Computed values

* MnPtS4 (P2/m), sheet, 1 layer: HSE06 (remark: doubtful: the step to a band edge, which was taken from another method's bands, may not hold here) calculated bandgap 0.94 eV
* GeS2 (P42/nmc), sheet, 4 layers: r2SCAN E_vac − E_VBM 5.90 eV
* MoCoNi3Si7 (#160): r2SCAN unit-cell edge length a 3.777 Å, lattice constant c 38.54 Å
* Li2AsPSe4 (#1): PET-MAD-S 1.6 (machine-learned potential) G_H 14.76 GPa, VRH Young's modulus 35.76 GPa, max. Γ phonon freq. (computed cell) 384.8 cm⁻¹, E_mix (ref. LiAsSe2 and LiPSe2, both Cc) 1.263 meV atom⁻¹, VRH Poisson's ratio 0.211, longitudinal acoustic velocity (polycrystalline average) 3.157 km s⁻¹
* Zr2VZn3 (R-3m): PBE atomic volume 17.0 Å³/atom
* AlNbN2(11-20) slab (#166), 4.3 Å thick film: PBE near-Fermi-level density of states (DOS, window half-width ≈ 0.2 eV) 0.322 states/eV per atom
* delafossite CuYO2(11-20) slab (#166), 5.3 Å thick film: PBE E_vac − E_VBM 3.64 eV
* LuScSi2O7 (#5): PBE calculated largest E_g near the Fermi energy 4.710 eV, calculated occupied-unoccupied gap 4.710 eV
* RuFe2Ni (P4/mmm): r2SCAN (remark: doubtful: it includes the strain energy of another functional's geometry) heat of formation 0.13 eV/atom
* ordered Cd0.75Zn0.25Se0.5S0.5 (#25): PET-OMat-S+D3(BJ) (machine-learned potential) incompressibility 57 GPa
* Heusler LuAu2In, Mg_{In} center, 1 in every 8 substituted: r2SCAN unit-cell edge length a 6.861 Å, average distance from the impurity site to the 8 nearest atoms 2.857 Å, relative change in mean atomic volume -0.361 %
* LaIr2As2(100) slab (#129), 4.3 Å thick film: PET-OMat-S (machine-learned potential) specific surface energy 0.86 J/m²
* ordered Si0.5Ge0.25Sn0.25 (#156), Ga_{Si} center (next to 3 Si and 1 Sn), doped with 5.56% gallium: PBE near-Fermi-level density of states (DOS, window half-width ≈ 0.4 eV) 0.114 states/eV per atom
* NiPt(10-10) slab (#166), 6.3 Å thick film: MEAM (force field) specific surface energy 1.91 J/m²
* GaTe, neutral Ga-on-Te antisite in a sheet, 36-atom cell, Te-rich: RPBE (remark: doubtful: it includes the strain energy of another functional's geometry) energy of formation 2.94 eV
* In3PAsSb(100) slab (#44), 8.9 Å thick film: r2SCAN electron affinity 3.97 eV
* Ge4H, two-dimensional (2D) nanosheet: HSE06 electron affinity 3.94 eV
* ordered In0.5Ga0.5P0.5As0.5 (#6), Sb_{As} center (site 2 of 3), 1 in every 6 substituted: PBE ΔE_sub 0.47 eV
* Nb2Cd3P4 (#215): WC (remark: doubtful: it includes the strain energy of another functional's geometry) heat of formation -0.01 eV/atom
* PbSnBr6 (#146), two-dimensional (2D) nanosheet, 2-layer-thick film: HSEsol (remark: doubtful) electron affinity 5.25 eV
* ordered Al0.5In0.5As0.25Sb0.75 (#35): HSE03 (remark: doubtful: it includes the strain energy of another functional's geometry) E_mix (ref. In4AsSb3 and Al4AsSb3, both P-43m) 8.095 meV atom⁻¹
* PdPtGe2 (Pmn21): r2SCAN+rVV10 (remark: doubtful: it includes the strain energy of another functional's geometry) heat of formation -0.48 eV/atom
* HfSiTe (#129), I_{Te} center, 1 in every 8 substituted: r2SCAN+rVV10 (remark: doubtful: it includes the strain energy of another functional's geometry) ΔE_sub -0.09 eV
* FeBi2Se4 (R-3m), sheet, 2 layers: LDA calculated bandgap 0.00 eV